Simulation summary

| Compound | Symmetry | Method | Result |
|---|---|---|---|
| MnRu2Ir5 | I4/mmm | r²SCAN | unscreened plasma energy of free electrons 5.73 eV; least unscreened plasma energy over polarisations 4.26 eV; plasmonic quality −ε1/ε2 at 633 nm 0.41; sunlight absorbed by an opaque piece 24 %; daylight through a 10 nm film 9 %; width of hyperbolic range 0.00 eV |
| MoRhP | Pnma | r²SCAN | unscreened plasma energy of free electrons 2.36 eV; least unscreened plasma energy over polarisations 1.91 eV; sunlight absorbed by an opaque piece 44 %; daylight through a 10 nm film 16 %; mean interband ε2 from 800 to 2500 nm 36 |
| GdMg2Ag | Fm-3m | r²SCAN | unscreened plasma energy of free electrons 2.91 eV; lowest plasmon 11.23 eV; sunlight absorbed by an opaque piece 46 %; daylight through a 10 nm film 31 %; mean interband ε2 from 800 to 2500 nm 31 |
| Ce2TaMoN6 | P2_1/c | r²SCAN | unscreened plasma energy of free electrons 2.36 eV; least unscreened plasma energy over polarisations 2.15 eV; lowest plasmon 13.74 eV; sunlight absorbed by an opaque piece 57 %; daylight through a 10 nm film 29 %; width of hyperbolic range 0.00 eV |
| TbRh3B2 | P6/mmm | r²SCAN | unscreened plasma energy of free electrons 4.92 eV; least unscreened plasma energy over polarisations 3.00 eV; lowest plasmon 12.96 eV; plasmonic quality −ε1/ε2 at 633 nm 0.20; sunlight absorbed by an opaque piece 40 %; daylight through a 10 nm film 30 % |
| VIr7 | Fm-3m | r²SCAN | unscreened plasma energy of free electrons 7.53 eV; plasmonic quality −ε1/ε2 at 633 nm 0.36; sunlight absorbed by an opaque piece 25 %; daylight through a 10 nm film 9 %; mean interband ε2 from 800 to 2500 nm 73 |
| ScPd9Ag2 | P4/mmm | r²SCAN | unscreened plasma energy of free electrons 4.63 eV; least unscreened plasma energy over polarisations 4.39 eV; lowest plasmon 8.03 eV; plasmonic quality −ε1/ε2 at 633 nm 0.46; sunlight absorbed by an opaque piece 34 %; daylight through a 10 nm film 25 % |
| MnPd4Pt | Cmmm | r²SCAN | unscreened plasma energy of free electrons 5.35 eV; least unscreened plasma energy over polarisations 5.14 eV; lowest plasmon 23.38 eV; plasmonic quality −ε1/ε2 at 633 nm 0.49; sunlight absorbed by an opaque piece 32 %; daylight through a 10 nm film 21 % |